Calculated properties

We ran r²SCAN on a free-standing 2D crystal of SnZnS2 (tin zinc sulfide) and found that its calculated widest gap near the Fermi level is 2.100 eV and its calculated gap between filled and empty levels is 2.100 eV. We ran PBEsol on a Ti substitutional on Y (14-fold site) in Mg-Y-Rh compound MgY4Rh5 (P4/mmm) (substituted fraction x = 1/16) and found that its density of states within about 0.4 eV of the Fermi level is 0.445 states/eV per atom. When an Ir substitutional on Si in C54 TiSi2 (substituted fraction x = 1/24) is calculated with r2SCAN+D3(BJ)-ATM, the substitution energy is 0.95 eV. When a (001)-oriented surface of Ba-Pd-Sn compound BaPdSn (P213) (thickness t = 7.1 Å) is calculated with HSE06, the calculated band gap is 0.00 eV.